formula; symmetry; system; functional; remark; result
Y2NiIn; P21/m; -; DFT (r2SCAN); -; V/N 23 Å³ per atom
Hg3Zn2S5; Cm; -; AM05; -; ΔHf -0.6 eV per atom
Ba1 Bi2 Ca2 O1 Sr1; #107; -; DSH; -; calculated lowest direct band-gap energy E_dir 1.167 eV
Mn1 Nb2 Se4; #12; spin-unpolarized; AM05; doubtful: it includes the strain energy of another functional's geometry; E − EFM (FM-initialized reference) 598.3 meV per Mn atom
Y2Ga2Sn2N; I4/mmm; -; DFT (LDA); -; DOS near EF (about ±0.2 eV) 0.346 states/eV per atom
Ag10 Au2 Bi1 In3; #47; -; BEEF-vdW; -; DOS near EF (about ±0.4 eV) 0.322 states/eV per atom
C5H5NSe3; P-1; on the lattice of C5H5NTe3; rVV10; -; minimum optical phonon frequency ω_min at the Γ point (imaginary modes negative) 17.09 cm^-1
F1 K3 Se1; #221; -; PBEsol+D3(BJ); -; "direction-averaged hole mass mh (harmonic mean) 0.761 m₀; arithmetic mean of the Voigt and Reuss shear moduli 18.39 GPa; modulus of elasticity (Hill average) 45.65 GPa; stiffness matrix element C11 67.55 GPa; stiffness matrix element C12 10.31 GPa"
ordered Sn₀.₅Si₁.₅O₃; #146; -; rev-vdW-DF2; -; incompressibility 54 GPa
PbBF5; Pmn21; -; SevenNet-0 (machine-learned potential); without LO-TO splitting; highest phonon wavenumber at q = 0 (without LO–TO splitting) 1125 cm^-1
Be3 Mg1 Se4; #215; -; DFT-PBEsol; -; incompressibility 69 GPa
cobalt digermanide (CoGe₂); #12; +1% (001) biaxial strain; DFT (r2SCAN); -; "maximum first-shell bond length around cobalt 2.590 Å; strain perpendicular to the (001) plane -0.934 %"